r2SCAN predicts that Si-site Sb (Sb_{Si}) (6-fold site) in TaMoSi in P-62m (1/9 substitution) has a substitution energy E_sub of 3.22 eV.